Computed values

HSE06-D3(BJ)//r2SCAN+rVV10 run on hydrogen-covered AlN(000-1), reaction NH2(g) + H* → NH3(g) (abstraction by a radical) at a surface N atom, H on three of every four top atoms, 1.00 nm² cell (remark: its k-points omit Γ, so the gap may be too wide) finished: E_LUMO − E_vac of the slab after reaction, with any gaseous byproduct removed = -3.44 eV
ωB97X-D3(BJ) run on reactant complex of the gas-phase ligand exchange Nb((CH3)3CN)(N(CH3)2)3 + BCl3 → Nb((CH3)3CN)(N(CH3)2)2Cl + BCl2N(CH3)2, spin multiplicity 1 finished: entropy minus the summed entropies of the isolated reactants, all at 1 bar and 298 K = -199.5 J/(mol K), sum of Hirshfeld charges on the atoms of the first reactant = 0.29 e
r2SCAN+rVV10 run on GaN in the NaCl (B1) structure containing 12.5% beryllium and 12.5% hafnium on the metal sites, relaxed lattice parameters and positions (zero stress), one Ga36Be6Hf6N48 SQS, no configurational averaging (remark: the same calculation in HSE06 missed its lab check) finished: theoretical energy gap (counting any defect levels) = 2.09 eV
RPBE//rev-vdW-DF2 run on reaction H2O2* → 2 OH* on Ir(111) precovered with 1.9 (MeCp) per nm², 1.61 nm² surface supercell (remark: not checked against measurements) finished: reaction energy at infinite separation of the adsorbed species = -2.26 eV
r2SCAN run on H_i defect in amorphous In-Sn-Zn oxide, cation ratio In:Sn:Zn = 3:1:2, Fermi energy at E_C, chemical potential set by ½H2 (remark: a learned potential made the glass; the activation energy is too high, to judge by measurements on In-Ga-Zn oxides) finished: spread (σ) between samples of the lowest formation energy plus long-range migration barrier, charge +1 = 0.10 eV
PBEsol on HSE06 geometries run on monoclinic HfO2 (P2_1/c, no. 14), Ir dopant on a Hf site, charge 0, spin 1/2, about C1 symmetry, nucleus: Ir with 6 O at 1.94 to 2.13 Å, part of the defect and with the most spin (remark: transition-metal guests' couplings missed their lab check; much of the isotropic part may be the PAW potential's error; the PAW potential made test molecules' isotropic parts too large; the orbital term is left out, and may be large; the isotropic part lacks core polarization) finished: isotropic hyperfine constant a_iso of iridium-193 = -24.3 MHz
HSE06 on r2SCAN geometries run on amorphous In-Zn oxide (In:Zn = 1:5), O atom (bonded to 1 In and 3 Zn; 3.33 Å from the defect) at interstitial H (charge -1; as H on metal; nearest metals Zn at 1.7 Å, Zn at 1.7 Å, Zn at 2.9 Å, Zn at 3.1 Å and Zn at 3.2 Å) (remark: such values missed their lab check; a learned potential made the glass; usually not the lowest form at this charge) finished: C_Q(¹⁷O) = 4.70 MHz
PBE0-D3(BJ)//ωB97X-D3(BJ) run on gas-phase dissociative ionization e⁻ + NbPhF4 → NbPhF3⁺ + F + 2 e⁻ (remark: not checked against measurements) finished: E_th (thermochemical, 0 K) = 12.26 eV
r2SCAN+rVV10 run on one Sc atom on a free-standing graphene membrane with a F-terminated nanopore made by removing one six-membered ring, with 6 rim atoms bearing one F each, in its adsorbed configuration finished: net atomic charge of Sc from Bader analysis = 1.60 e, shortest Sc-C distance = 1.99 Å, shortest Sc-F distance = 2.13 Å
r2SCAN run on ZnS (F-43m), S on Zn's site at the Zn core of the 30° Shockley partial, Burgers vector 1/6⟨112⟩, line along ⟨110⟩, glide plane (111), core structure: glide set, unreconstructed, one defect per 15.2 Å of line finished: distance between sulfur and its closest atom in the bulk, charge 0 = 2.34 Å, Löwdin partial charge of S in the bulk for the 0 charge state = 0.07 e, V_rel in bulk (charge state 0) = 9.3 Å^3
r2SCAN run on additional He atom in a-Ru50Ta50, single cell, highest saddle of the easiest percolating path, neighbours Ta 1.81, Ta 2.08, Ru 2.27 Å, no ZPE (remark: not checked against measurements; for H in metallic glasses such barriers are mostly above the measured ones; a learned potential made the glass) finished: activation energy of permeability per atom relative to He gas = 4.09 eV, diffusion energy barrier = 1.70 eV
HSE06 run on β-Ga2O3, N dopant on an O site complexed with a Zn dopant on a Ga site, lowest formation energy configuration for each q (remark: the pair may not be bound; not checked against measurements) finished: formation enthalpy change ΔH_f of the defect (q = -2, E_F = E_VBM) at -1.5% hydrostatic volumetric strain = 155 meV, formation enthalpy change ΔH_f of the defect (q = -2, E_F = E_VBM) at +1.5% hydrostatic volumetric strain = -156 meV, E_form(ε_biax = -2%) − E_form(ε_biax = 0), (001) plane, q = -2, E_F = E_V = 320 meV, E_form(ε_biax = +2%) − E_form(ε_biax = 0), (001) plane, q = -2, E_F = E_V = -534 meV, ΔE^f (q = -2, E_F = E_v, σ ∥ [100], ε = -1%) = 46 meV, ΔE^f (q = -2, E_F = E_v, σ ∥ [100], ε = +1%) = -51 meV
r2SCAN+rVV10 run on clean C54 TiSi2(001) surface, surface Ti atom (bonded to 7 Si, and to O of the adsorbate; 0.1 Å below the adsorbate-free surface's top heavy atom; one of 2 alike) beside reacted SO2 (split into 2 × O (on Si and Ti) and S (on Si and Ti)), 0.64 nm⁻² coverage (remark: the thin slab distorts; the surface is metastable, as it has a lower form; other products may be lower) finished: shortest Ti–Si bond length = 2.53 Å, largest bond length d(Ti–Si) = 2.80 Å, distance from surface Ti to the bonded O atom of the adsorbate = 2.16 Å
r2SCAN on HSE06 geometries run on 3C-SiC, Mn dopant on a Si site, 3C polytype, charge +1, spin 1, about Td symmetry, nucleus: Si with 4 C at 1.88 to 1.89 Å, 4.36 Å from the atom with the most spin, mean of 6 alike (remark: may be spin-contaminated; the isotropic part lacks core polarization) finished: Fermi-contact hyperfine coupling a for silicon-29 = -0.67 MHz, ²⁹Si anisotropic HFCC A_aniso (A∥ = A_iso + 2A_aniso) = -0.22 MHz
CCSD(T)//ωB97X-D3(BJ) run on gaseous B(CH2Ph)Cl2, name: (benzyl)dichloroborane finished: ionization energy without geometry relaxation = 9.07 eV, adiabatic IE = 8.79 eV
r2SCAN run on diffusion of the pair of substitutional Al and a vacancy on Ta sites along the (10-13) twin boundary in WC-type TaN (remark: not checked against measurements; not relaxed in its magnetic state) finished: defect segregation energy with respect to bulk TaN (negative = bound) = -2.85 eV